r²SCAN gives Sr2SiN2 (Cmce) a density of states at the Fermi level of 0.052 per eV per atom.
r²SCAN predicts that Ti2CoZn2 (I4/mmm) has a density of states at the Fermi level of 0.61 per eV per atom.
r²SCAN gives Ni5Ir4Si4 (I4/m) a density of states at the Fermi level of 0.58 per eV per atom.
r²SCAN predicts that Sc2MgIn5 (Pbam) has a density of states at the Fermi level of 0.37 per eV per atom.
r²SCAN predicts that Pd2PtZn4 (Cmmm) has a density of states at the Fermi level of 0.28 per eV per atom.
r²SCAN predicts that YZr2Ni (P4mm) has a density of states at the Fermi level of 0.72 per eV per atom.
r²SCAN gives ScAg2Au8 (C2/m) a density of states at the Fermi level of 0.28 per eV per atom.
r²SCAN+rVV10 gives Tl7Sb2 (Im-3m) a density of states at the Fermi level of 0.39 per eV per atom.
r²SCAN predicts that La3CoGe3 (C2/m) has a density of states at the Fermi level of 0.54 per eV per atom.
r²SCAN gives Y2Ag5 (Ibam) a density of states at the Fermi level of 0.65 per eV per atom.
r²SCAN gives Ca3Pt3CuAs4 (Pmmm) a density of states at the Fermi level of 0.23 per eV per atom.
r²SCAN predicts that Sc2ZrInB (P4/mmm) has a density of states at the Fermi level of 0.24 per eV per atom.